formula, system, method, remark, result
amorphous InGaZnO₄ bearing 6.9 OH groups per square nanometer, "N atom (in C6H16N2Zr; bonded to 2 C and Zr; one of 2 alike) of the adsorbed product of the step O-H* + O-Zr(NEtMe)3* → (O)2Zr(NEtMe)2* + HNEtMe (earlier: Zr(NEtMe)4 binds at O-H and loses NEtMe as HNEtMe), coverage 0.86 per nm²", r2SCAN+rVV10, "one small patch, and a learned potential made the glass; the surface is metastable, as it has a lower form; the product may have lower forms", d_N-C 1.45 Å; d_N-Zr 2.09 Å; height relative to the topmost heavy atom of the surface before adsorption 1.0 Å
α-cristobalite SiO2(101) with 4.9 single silanols per nm², "N atom (in C2H7NSSb; bonded to 2 C and Sb; accepting an H bond from O) of the adsorbed product of the step O-Sb(NMe2)2* + H2S → O-Sb(NMe2)(SH)* + HNMe2 (earlier: Sb(NMe2)3 binds at O-H and loses NMe2 as HNMe2), coverage 0.61 per nm²", r2SCAN+rVV10, the product may have lower forms, d_N-C 1.47 Å; d_N-Sb 2.07 Å; H-to-acceptor distance in the hydrogen bond received from oxygen 1.76 Å; height relative to the topmost heavy atom of the surface before adsorption 1.9 Å